Calculated properties

Formula & Symmetry & System & Method & Remark & Result \\
\hline
AgAl4 & P-6m2 & +2% biaxial strain in the (11-20) plane & EAM (force field) & doubtful: it relaxed to a cell whose proportions differ from the given one's by over 8% & strain energy Es 4.923 meV/atom; average of the two in-plane principal stresses (tension taken as positive) 1.808 GPa \\
NaMgVO4 & Cmcm & +2% uniaxial strain along [001] & PET-OMAD-S (machine-learned potential) & - & strain energy Es 2.035 meV/atom; σ_uniaxial (tensile > 0) 2.671 GPa \\
rhombohedral AsCa₃O₈P & R3m, No. 160 & uniaxially strained by +1% along [11-20] & PBEsol & - & strain energy Es 0.119 meV/atom; σ_uniaxial (tensile > 0) 0.843 GPa \\
8H-CSi & P6₃mc, No. 186 & +1% (0001) biaxial strain & PET-OMAD-S (machine-learned potential) & - & strain energy Es 3.590 meV/atom; average of the two in-plane principal stresses (tension taken as positive) 5.455 GPa \\
trigonal CaP₂Zn₂ & P-3m1, No. 164 & uniaxially strained by -3% along [0001] & PBEsol & - & strain energy Es 6.412 meV/atom; σ_uniaxial (tensile > 0) -3.591 GPa \\
orthorhombic PbSSeSn & Pmm2, No. 25 & uniaxially strained by -4.5% along [001] & LDA & - & strain energy Es 8.450 meV/atom; σ_uniaxial (tensile > 0) -2.424 GPa \\
rocksalt LaSb & - & +2% (001) biaxial strain, out-of-plane dimension fixed & vdW-DF2 & - & strain energy Es 10.67 meV/atom; average of the two in-plane principal stresses (tension taken as positive) 2.060 GPa \\
orthorhombic Fe₂Ni₃PdPt₂ & Pmm2, No. 25 & uniaxially strained by -4.5% along [001] & PET-OMat-S (machine-learned potential) & - & strain energy Es 11.05 meV/atom; σ_uniaxial (tensile > 0) -6.116 GPa \\
monoclinic Cd₂S₈SeTeZn₈ & Pm, No. 6 & uniaxially strained by +1.5% along [100] & Stillinger-Weber (force field) & - & strain energy Es 1.584 meV/atom; σ_uniaxial (tensile > 0) 1.549 GPa \\
Ag3In & P-3m1 & +2.4% biaxial strain in the (0001) plane, other dimensions held & PET-OMat-S (machine-learned potential) & - & strain energy Es 10.69 meV/atom; average of the two in-plane principal stresses (tension taken as positive) 3.316 GPa \\
tetragonal AgIn₂Sr & P4/mmm, No. 123 & uniaxially strained by +1.5% along [100] & PBE & doubtful & strain energy Es 1.024 meV/atom \\
LuTaO4 & P2/c & +0.75% uniaxial strain along [100] & PBE & - & strain energy Es 0.353 meV/atom; σ_uniaxial (tensile > 0) 1.211 GPa \\
orthorhombic O₉TeW₂ & Cmmm, No. 65 & shear strain of +4.5% between the [001] and [010] directions & PBE & - & strain energy Es 5.819 meV/atom; tangential stress 2.726 GPa \\
LiBiI4 & Imma & -0.5% biaxial strain in the (001) plane & PBE & - & strain energy Es 0.131 meV/atom; average of the two in-plane principal stresses (tension taken as positive) -0.087 GPa \\
NaHZnP2O7 & P-1 & -3% uniaxial strain along [100] & SevenNet-l3i5 (machine-learned potential) & - & strain energy Es 2.148 meV/atom; σ_uniaxial (tensile > 0) -2.068 GPa \\
orthorhombic ordered Hf₀.₅Zr₀.₅N & Pmmn, No. 59 & +1% (001) biaxial strain & SevenNet-0 (machine-learned potential) & - & strain energy Es 3.188 meV/atom; average of the two in-plane principal stresses (tension taken as positive) 4.217 GPa \\
RuPtGeSi & P21 & +3% biaxial strain in the (010) plane & PBE & - & strain energy Es 16.30 meV/atom; average of the two in-plane principal stresses (tension taken as positive) 5.662 GPa \\
monoclinic AlAs₆Ga₅ & Cm, No. 8 & +1.5% (001) biaxial strain & PBE & - & strain energy Es 4.667 meV/atom; average of the two in-plane principal stresses (tension taken as positive) 2.039 GPa \\
wurtzite AsGa & P6₃mc, No. 186 & uniaxially strained by +2.4% along [0001] & GFN1-xTB (tight binding) & - & strain energy Es 4.473 meV/atom; σ_uniaxial (tensile > 0) 2.434 GPa \\
rhombohedral Ge₇Si₄Sn₃ & R3m, No. 160 & -1.6% (0001) biaxial strain & PBE & - & strain energy Es 6.069 meV/atom; average of the two in-plane principal stresses (tension taken as positive) -2.361 GPa \\
orthorhombic ordered Hf₀.₇₅Ti₀.₂₅O₂ & C222, No. 21 & -1% (001) biaxial strain & PBE & - & strain energy Es 1.769 meV/atom; average of the two in-plane principal stresses (tension taken as positive) -1.933 GPa \\
cubic Br₃CsPb & - & uniaxially strained by -1.6% along [111] & SevenNet-l3i5 (machine-learned potential) & - & strain energy Es 0.381 meV/atom; σ_uniaxial (tensile > 0) -0.173 GPa \\
willemite-II N₄Si₃ & - & -1% (001) biaxial strain & LDA & - & strain energy Es 2.121 meV/atom; average of the two in-plane principal stresses (tension taken as positive) -3.576 GPa \\
hcp Os & - & +2.25% (0001) biaxial strain, out-of-plane dimension fixed & PET-OMat-S (machine-learned potential) & - & strain energy Es 37.00 meV/atom; average of the two in-plane principal stresses (tension taken as positive) 17.51 GPa \\
GeSiO4 & I-4 & +1.2% biaxial strain in the (110) plane & r2SCAN & - & strain energy Es 0.750 meV/atom; average of the two in-plane principal stresses (tension taken as positive) 0.931 GPa \\
Hf5S6Se4 & P3m1 & +1% biaxial strain in the (0001) plane & SevenNet-0+D3(BJ) (machine-learned potential) & - & strain energy Es 1.960 meV/atom; average of the two in-plane principal stresses (tension taken as positive) 1.394 GPa \\
PbBi6Te10 & R-3m & -2.25% biaxial strain in the (0001) plane & PBE+D3(BJ) & - & strain energy Es 7.415 meV/atom; average of the two in-plane principal stresses (tension taken as positive) -1.542 GPa \\
rhombohedral Al₂C₃Ta₅ & R-3m, No. 166 & +1% (0001) biaxial strain & MACE-MPA-0 (machine-learned potential) & - & strain energy Es 3.795 meV/atom; average of the two in-plane principal stresses (tension taken as positive) 4.393 GPa \\
trigonal Se & - & -0.5% (0001) biaxial strain & vdW-DF-cx & - & strain energy Es 0.144 meV/atom; average of the two in-plane principal stresses (tension taken as positive) -0.200 GPa \\
tetragonal ordered AuCl₀.₅Br₀.₅ & I4₁md, No. 109 & -3.6% (001) biaxial strain, out-of-plane dimension fixed & PBE & - & strain energy Es 5.939 meV/atom; average of the two in-plane principal stresses (tension taken as positive) -0.907 GPa \\
rhombohedral GaInPSb & R3m, No. 160 & -1.5% (0001) biaxial strain & PBEsol & - & strain energy Es 5.169 meV/atom; average of the two in-plane principal stresses (tension taken as positive) -2.044 GPa \\
TiSiN2O & Cc & +1.2% biaxial strain in the (001) plane & MACE-MPA-0+D3(BJ) (machine-learned potential) & doubtful: it relaxed to a cell whose proportions differ from the given one's by over 8% & strain energy Es 2.900 meV/atom; average of the two in-plane principal stresses (tension taken as positive) 2.867 GPa \\